LDA predicts that Co₇Rh in Fm-3m has a magnetic moment of 1.25 μ_B/atom.

PBEsol predicts that Ni₂Pd₃CoFe₂ in R3m (at 3 GPa) has a magnetic moment of 1.19 μ_B/atom.

LDA gives MnPdHf in I4mm (remark: not the ground state) a magnetic moment of 1.07 μ_B/atom.

r²SCAN-L predicts that ZnNi₆Mn in P-6m2 has a magnetic moment of 0.79 μ_B/atom.

PBEsol gives Ni5LiP in P4/mmm (+1.5% uniaxial strain along [110]) a magnetic moment of 0.07 μ_B/atom.

AM05 gives Mn2Fe3Ni5 in P4/mmm a magnetic moment of 1.30 μ_B/atom.

SCAN+rVV10 predicts that CrV₃N₄ in R-3m (remark: doubtful) has a magnetic moment of 0.12 μ_B/atom.

PBEsol gives Co₄Fe₃Si in I4/mmm a magnetic moment of 1.71 μ_B/atom.

PBEsol+SOC predicts that Fe₃W in P4/mmm has a magnetic moment of 1.52 μ_B/atom.

In the lab, unstrained AlCo2Nb (Fm-3m) shows a saturation moment per atom of 0.338 μB (at 4.2 or 5 K). SCAN predicts that AlCo₂Nb in Fm-3m (on the lattice of NbIr2Al) has a magnetic moment of 0.55 μ_B/atom.

PBEsol predicts that Ga₂Co₄FeMn in R3m (+3.6% biaxial strain in the (11-20) plane, other dimensions held) has a magnetic moment of 1.16 μ_B/atom.

r²SCAN predicts that Ti₃Te₄ in C2/m (on the lattice of Ga3Te4) has a magnetic moment of 0.57 μ_B/atom.

PBEsol predicts that Ce2Pt4ZnAl3 in P-4m2 (on the lattice of Ce2Pt4ZnSn3) has a magnetic moment of 0.21 μ_B/atom.

HISS gives C₄H₁₂Br₄CuN₂ in C2/c (at 3 GPa) a magnetic moment of 0.04 μ_B/atom.

rev-vdW-DF2 gives WFeO₄Cl in Pmmn (spins 90° spiral) a magnetic moment of 0.00 μ_B/atom.

mBJ predicts that β-CrPO₄ in Cmcm (spins alternating (001) planes) has a magnetic moment of 0.00 μ_B/atom.

PBEsol gives Ir₆CrZr in P4/mmm a magnetic moment of 0.08 μ_B/atom.

r²SCAN predicts that Pb₂ZnRh₄Fe in P4/mmm has a magnetic moment of 0.51 μ_B/atom.

HISS predicts that Dy2CuGa in P4/mmm (remark: not the ground state) has a magnetic moment of 2.60 μ_B/atom.

LDA gives GdBaS₂ in R-3m (-2.4% biaxial strain in the (0001) plane) a magnetic moment of 1.70 μ_B/atom.

PBEsol predicts that GaMnNO in Pca2₁ (on the lattice of ZnGaNO) has a magnetic moment of 1.25 μ_B/atom.

TASK predicts that Mo₇Mn in P4/mmm (remark: doubtful) has a magnetic moment of 0.29 μ_B/atom.

r²SCAN predicts that Al₆ZnMgEu₂ in C222 has a magnetic moment of 1.40 μ_B/atom.

PBEsol predicts that CrMo₂HfN₄ in P-6m2 (P-6m2 order with 14% unlike pairs) has a magnetic moment of 0.16 μ_B/atom.